DFT results

DFT (LDA) gives a Se substitutional on Br (site 1 of 2) in Li2BrI (space group Cm) (on 1 of 12 sublattice sites) (remark: doubtful: it includes the strain energy of another functional's geometry) a substitution energy E_sub of 3.24 eV. WC predicts that In5Al2NP6 (space group Cm) (remark: doubtful: it includes the strain energy of another functional's geometry) has a heat of formation of -0.25 eV/atom. DFT-HSE06 gives Zn substituting for Hg in MgCdHg2Te4 (space group I-42m) (1 in 8) a theoretical largest gap near EF of 1.177 eV and a theoretical energy of the lowest unoccupied state relative to the highest occupied state of 1.177 eV. DFT-r2SCAN predicts that a Bi substitutional on Sb (next to 1 Al and 3 In) in In3AlPSb3 (space group R3m) (x_Bi = 8.33%) has an electronic density of states near the Fermi level (within about 0.4 eV) of 0.054 states/eV per atom.